DFT results

| Formula | Symmetry | Case | Theory | Result |
|---|---|---|---|---|
| TaMo3N4 | C2/m | (010) surface, 5.7 Å film | PBEsol | average nearest-neighbour interatomic distance 2.037 Å; film thickness t from the outermost nuclear positions 4.079 Å; separation of the closest pair of atoms 1.993 Å |
| B2 KCl | Pm-3m | (110) surface, 10.6 Å film | r²SCAN | average nearest-neighbour interatomic distance 3.233 Å; film thickness t from the outermost nuclear positions 8.016 Å; separation of the closest pair of atoms 3.214 Å |
| In2SbBi | P21/m | (010) surface, 7.2 Å film | PBEsol | average nearest-neighbour interatomic distance 3.106 Å; film thickness t from the outermost nuclear positions 4.832 Å; separation of the closest pair of atoms 3.002 Å |
| Heusler LuCu2In | - | (110) surface, 7.0 Å film | PBE | average nearest-neighbour interatomic distance 2.796 Å; film thickness t from the outermost nuclear positions 4.736 Å; separation of the closest pair of atoms 2.788 Å |
| SnGeSeTe | Pm | sheet, 3 layers | r²SCAN+rVV10 | average nearest-neighbour interatomic distance 2.668 Å; thickness t measured between outermost atomic centres 14.46 Å; mean interlayer distance 5.776 Å |
| Sr2TiSnO6 | I4/m | (100) surface, 11.3 Å film | PBE | average nearest-neighbour interatomic distance 2.058 Å; film thickness t from the outermost nuclear positions 10.76 Å; separation of the closest pair of atoms 1.760 Å |
| GaAl4N5 | C2/m | (100) surface, 16.8 Å film | PBE | average nearest-neighbour interatomic distance 1.966 Å; film thickness t from the outermost nuclear positions 15.87 Å; separation of the closest pair of atoms 1.823 Å |
| BiTaS4 | Cm | two-dimensional (2D) nanosheet, 1 layer | PBE+D3(BJ) | average nearest-neighbour interatomic distance 2.491 Å; thickness t measured between outermost atomic centres 3.257 Å; unit-cell parameter a 3.503 Å; lattice constant b 6.545 Å |